Simulation summary

zinc-blende silicon carbide, vacancy–hydrogen complex (V_C–H_i), 3C polytype, charge 0, spin 1/2, about C2v symmetry, nucleus: H with 2 Si at 1.63 to 1.66 Å, part of the defect, 1.63 Å from the atom with the most spin
functional: r²SCAN on HSE06 geometries
isotropic ¹H hyperfine coupling a: -75.2 MHz
axial ¹H hyperfine coupling b (A∥ = a + 2b): 23.2 MHz
net spin on the atom (in its Voronoi cell): 0.151 electrons